Simulation summary

HSE06 on r2SCAN+rVV10 geometries predicts that Y,Nb co-doped antipolar orthorhombic Pbca ZrO2 with 6.25% Y and 6.25% Nb on the cation sites (stress-free, one quasi-random Zr28Y2Nb2O64 cell) (remark: not checked against measurements) has a highest occupied state relative to that of the ferroelectric Pca2_1 phase (anion alignment) of -0.13 eV and a CBM position referenced to the CBM of the polar Pca21 phase, using anion alignment of -0.10 eV.
PBEsol on r2SCAN+rVV10 geometries predicts that substitutional W_Hf defect at the (010) 180° domain wall of Pca2_1 HfO2 (with the tetragonal pattern reversed and the polar layers in register, which is locally Pbca, charge +2, defect at (0, 0, 0) of the non-polar parent's cell, one defect per 106 Å² of wall) (remark: not checked against measurements; uncorrected for its images' field, which can attract the wall) has an E_bind (defect–wall, positive when attractive) of -0.008 eV and an abs(E_domain 1 − E_domain 2) of the defect of 0.000 eV.
HSE06 ΔSCF on r2SCAN+rVV10 geometries gives a surface Al atom (bonded to 3 O, and to Cl of the adsorbate; 0.3 Å above the adsorbate-free surface's top heavy atom; one of 3 alike) beside reacted SnCl4 (split into Cl3Sn (on Al and O) and Cl (on Al)) on clean α-Al2O3(0001) surface (coverage 0.73 per nm²) (remark: its lab check passed, but had no case like this; other products may be lower) a ΔBE(Al 2p3/2) vs. the substrate peak of 0.87 eV.
ωB97M-V//r2SCAN+rVV10 gives the reaction Hf* + 4 F* + Zn(C2H5)2(g) → Hf vacancy + HfF3(C2H5)(g) + ZnF(C2H5)(g) at a top Hf atom (originally bonded to already come out onto the surface, 6.3 Å from its site, and has 6 F) on fluorine-terminated m-HfO2(-111) with a F surface density of 18.3 nm⁻² (in a rebuilt form of the surface, 1.31 nm² cell) (remark: r2SCAN+rVV10 missed its lab check on which materials etch; the surface has many rebuilt forms, and lower ones may exist; the surface is metastable, as it has a lower form) a total reaction energy per atom removed of 3.98 eV.